Simulation summary

## Br2 Cl1 F4 I1 Rb4 (Amm2)
DFT-HSE06 results
remark: doubtful: it includes the strain energy of another functional's geometry
formation enthalpy: -1.87 eV atom⁻¹

## As1 La2 Te1 (R-3m)
DFT-PBEsol results
formation enthalpy: -1.63 eV atom⁻¹

## Fe1 Nb1 O6 Pb1 Sr1 (F-43m)
DFT-PBEsol results
remark: not the ground state
formation enthalpy: -2.16 eV atom⁻¹

## Be4 Mg1 S1 Se4 (I-4m2)
DFT (LDA) results
remark: doubtful: it includes the strain energy of another functional's geometry
formation enthalpy: -0.92 eV atom⁻¹

## ScZrMo4 (F-43m)
DFT-HSE06 results
formation enthalpy: -0.04 eV atom⁻¹

## HgAl2Te4 (mercury aluminum telluride) (P-42m)
DFT-r2SCAN results
formation enthalpy: -0.46 eV atom⁻¹

## Al1 C2 Cs1 O3 S3 (P1)
DFT-r2SCAN results
formation enthalpy: -1.18 eV atom⁻¹

## B11 TiAu (P4/nmm)
DFT (LDA) results
formation enthalpy: -0.50 eV atom⁻¹